DFT results

[PET-OMat-S (machine-learned potential)] CoNiAl2 [Pmma]: formation energy = -0.62 eV atom⁻¹
[PET-OMat-S (machine-learned potential)] InAlSbBi [R3m]: formation energy = -0.02 eV atom⁻¹
[r2SCAN+rVV10] orthorhombic HInO₂ [Pmn2₁]: formation energy = -1.63 eV atom⁻¹
[r2SCAN+rVV10] HfSnSi2O8 [P1] (remark: doubtful: it includes the strain energy of another functional's geometry): formation energy = -2.75 eV atom⁻¹